{"formula": "tetragonal Nb2Ag", "sg": "P4/nmm, tetragonal", "xc": "GGA-PBEsol", "remark": "without LO-TO splitting", "highest Γ-point phonon frequency [cm⁻¹]": 228}
{"formula": "orthorhombic ScNbO4", "sg": "Cmmm, orthorhombic", "xc": "GGA-PBEsol", "remark": "without LO-TO splitting", "highest Γ-point phonon frequency [cm⁻¹]": 795}
{"formula": "orthorhombic Fe2Pd5", "sg": "Immm, orthorhombic", "xc": "EAM (force field)", "remark": "without LO-TO splitting", "highest Γ-point phonon frequency [cm⁻¹]": 229}
{"formula": "C5H10N2O6", "sg": "P21", "case": "at 4 GPa", "xc": "r²SCAN+D3(BJ)", "remark": "without LO-TO splitting", "highest Γ-point phonon frequency [cm⁻¹]": 3659}
{"formula": "Mg3La3Pt2Ni", "sg": "P-62m", "xc": "PET-OMat-S (machine-learned potential)", "remark": "without LO-TO splitting", "highest Γ-point phonon frequency [cm⁻¹]": 249}
{"formula": "rhombohedral LiAlPb2O6", "sg": "R3, rhombohedral", "xc": "MACE-MPA-0 (machine-learned potential)", "remark": "without LO-TO splitting", "highest Γ-point phonon frequency [cm⁻¹]": 601}
{"formula": "tetragonal Np", "sg": "P4/nmm, tetragonal", "case": "+3.6% (001) biaxial strain, out-of-plane dimension fixed", "xc": "SevenNet-l3i5 (machine-learned potential)", "remark": "without LO-TO splitting", "highest Γ-point phonon frequency [cm⁻¹]": 112}
{"formula": "rhombohedral ZnSnO3", "sg": "R32, rhombohedral", "xc": "SevenNet-l3i5 (machine-learned potential)", "remark": "without LO-TO splitting", "highest Γ-point phonon frequency [cm⁻¹]": 621}
{"formula": "tetragonal Ag9Zn", "sg": "P4/m, tetragonal", "xc": "SevenNet-0 (machine-learned potential)", "remark": "without LO-TO splitting", "highest Γ-point phonon frequency [cm⁻¹]": 147}
{"formula": "rhombohedral Mg2LaBiO6", "sg": "R3, rhombohedral", "xc": "MACE-MPA-0 (machine-learned potential)", "remark": "without LO-TO splitting", "highest Γ-point phonon frequency [cm⁻¹]": 567}
{"formula": "monoclinic C3H9ISn", "sg": "P21/m, monoclinic", "case": "pressurized to 4.5 GPa", "xc": "HSE06+D3(BJ)", "remark": "doubtful: the cell isn't fully relaxed; without LO-TO splitting", "highest Γ-point phonon frequency [cm⁻¹]": 3246}
{"formula": "cubic Cu7In", "sg": "Fm-3m, cubic", "xc": "GGA-PBEsol", "remark": "without LO-TO splitting", "highest Γ-point phonon frequency [cm⁻¹]": 264}
{"formula": "tetragonal RuPt2Ni2Al5", "sg": "P4mm, tetragonal", "xc": "PET-OMat-S (machine-learned potential)", "remark": "without LO-TO splitting", "highest Γ-point phonon frequency [cm⁻¹]": 400}
{"formula": "hexagonal Mg3La3IrPd2", "sg": "P-62m, hexagonal", "xc": "PET-OMat-S (machine-learned potential)", "remark": "without LO-TO splitting", "highest Γ-point phonon frequency [cm⁻¹]": 268}
{"formula": "tetragonal Fe2CoPdNi4", "sg": "P4/mmm, tetragonal", "xc": "SevenNet-0 (machine-learned potential)", "remark": "without LO-TO splitting", "highest Γ-point phonon frequency [cm⁻¹]": 264}
{"formula": "rock-salt LuBi", "sg": "Fm-3m", "case": "-1.5% uniaxial strain along [001]", "xc": "rev-vdW-DF2", "remark": "doubtful: the pseudopotential, basis or grid may have caused an error; without LO-TO splitting", "highest Γ-point phonon frequency [cm⁻¹]": 132}